First-principles data

Crystal  Space group  Case  Theory  Remark  Result
Pd₅Mg  P6̄2m  -  hybrid DFT (HSE06)  doubtful: it includes the strain energy of another functional's geometry  heat of formation -0.4 eV/atom
SnSi₂  I4̄m2  at 6 GPa  mBJ  -  theoretical Eg^dir 0.738 eV
Sc₄Ga₃Si₅  Cm  -  DFT (r2SCAN)  -  DOS near EF (about ±0.4 eV) 0.455 states/eV per atom; maximum zone-centre vibrational frequency of the computational cell 344.9 cm-1
YSi₂TaSe₈  I4̄m2  -  MACE-MPA-0 (machine-learned potential)  -  heat of formation -0.6 eV/atom